Cs5Nb2S4Cl9 (Immm) by r2SCAN+rVV10 → NN S–S separation 2.01 angstrom, shortest Nb–S bond length 2.50 angstrom, shortest Nb–Cl bond length 2.54 angstrom, shortest Cs–Cl bond length 3.36 angstrom
AlB2-type ZrB2 (P6/mmm) by r²SCAN → plasma frequency 4.5 eV, rms Fermi velocity 0.95 ×10⁶ m/s, logarithmic average phonon frequency ω_log 45 meV, Allen–Dynes root-mean-square phonon frequency ω_2 56 meV, electron-phonon coupling constant λ times mean square phonon energy 400 meV², phonon energy at 50% of the integrated e-ph coupling strength λ 34 meV
CeSe2Br2 (C2/m) by r2SCAN+rVV10 → isochoric specific heat capacity (298 K) 0.263 J/(g K)
MoPO4 (Cmcm) by r2SCAN+U and HSE06 → highest polar LO phonon frequency 1196 1/cm
scheelite SrWO4 (I41/a), Sr 3d core level, reference: strontium, in space group 225 by r²SCAN → binding energy with respect to the top of the valence band 130.72 eV, shift in binding energy -3.48 eV, initial-state BE shift -5.46 eV, screening contribution to ΔE_B 1.98 eV
NiPt3Si4 (P2_1/m), 600 K by r²SCAN (remark: metallic, and in good metals electrons carry most of the heat; by r2SCAN, their part is 32 W/(m K) at 300 K; the lattice part leaves out scattering by electrons, so may be too high) → lattice contribution to the thermal conductivity 2.1 W/m-K, phonon thermal conductivity of the isotopically pure crystal 2.1 W/m-K, lattice thermal conductivity at a grain size of 100 nm 1.7 W/m-K, thermal diffusivity of the lattice 0.74 mm²/s, C_V/V 2.81 MJ/(m³ K), heat-capacity-weighted phonon–phonon linewidth in per cent of frequency 4.3
SbS2 (C2/m) by HSE06 + SOC → undoped electrical conductivity over relaxation time along the best-conducting direction at 900 K 0.0064 ×10¹⁸ per Ω m s, undoped electrical conductivity over relaxation time along the second principal axis at 900 K 0.0028 ×10¹⁸ per Ω m s, undoped electrical conductivity over relaxation time along the third principal axis at 900 K 0.0023 ×10¹⁸ per Ω m s
Ca2Cr3O8 (P-1), 600 K by r2SCAN+U → a-axis κ_ph within one 100 nm crystallite 4.4 W/m-K, κ_L along b in a single 100 nm grain 4.2 W/m-K, lattice thermal conductivity along the c axis within a single 100 nm grain 3.3 W/m-K
CuAu-ordered Ga2AsP by r²SCAN → Fröhlich polaron binding energy E_p (hole) 7 meV, electron polaron binding energy (Fröhlich model) 7 meV
Cu3TaTe2Se2 (Cmm2) by r2SCAN+rVV10 and r2SCAN → effective e_33 along the optimum direction 0.17 C/m2, max. longitudinal piezo coefficient d 3.2 pC/N, largest shear component of the piezoelectric strain tensor 5.6 pC/N, absolute value of the hydrostatic piezoelectric charge coefficient 1.8 pC/N, maximum longitudinal piezoelectric voltage coefficient g_33* 44.9 mV m/N, maximum thickness-mode electromechanical coupling coefficient k_t² 0.6 %
SrAg2SiSe2S2 (C2) by r²SCAN → wavenumber of the most intense infrared band 473 1/cm, intensity of the strongest IR band 521 km/mol, IR intensity summed over all modes 2176 km/mol, highest polar LO phonon frequency 532 1/cm
LaPt2B (P6_222), electron carriers by r2SCAN + SOC (remark: The undoped crystal's own electrons and holes change the coefficient by 10 μV/K or more up to 10²¹ per cm³ at 300 K, up to 10²¹ at 600 K and up to 10²¹ at 900 K, and the second set's often at heavier doping and lower temperature too. Those values hang on the overlap, and on giving electrons and holes the same relaxation time. r2SCAN can close a real gap. HSE06 gives these bands no gap) → Seebeck coefficient (1e+18 cm⁻³ doping, 900 K) -3 uV/K, Seebeck coefficient (1e+19 cm⁻³ doping, 900 K) -3 uV/K, Seebeck coefficient (1e+20 cm⁻³ doping, 900 K) -4 uV/K, Seebeck coefficient (1e+21 cm⁻³ doping, 900 K) -7 uV/K